| formula | symmetry | case | functional | remark | specific surface energy [J/m2] |
|---|---|---|---|---|---|
| WMoIrAg (010) | No. 25 | 11.2 Å thick layer | MACE-MPA-0 (machine-learned potential) | - | 1.9 |
| TiMoC2 | R-3m | (10-10) surface, 3.5 Å film | N12-SX | doubtful: it includes the strain energy of another functional's geometry | 3.1 |
| LaZnAs₂ (100) | No. 129 | 8.1 Å thick layer | HSE | doubtful: it includes the strain energy of another functional's geometry | 0.5 |
| RuZnO₄ (001) | No. 13 | 10.0 Å thick layer | SevenNet-0 (machine-learned potential) | - | 0.7 |